Computed values

crystal  case  functional  partial charge of the reacting Co atom at the transition state from Bader analysis [e]  partial charge of the reacting Si atom at the transition state from Bader analysis [e]
Co native oxide surface model: wurtzite CoO(0001), 5.7 OH/nm², all bridging  reaction Si(nPr)(OMe)3 → Si(nPr)(OMe)2* + OMe* (Si(nPr)(OMe)3 = trimethoxy(propyl)silane), 1.40 nm² supercell  r²SCAN+rVV10  1.33  3.22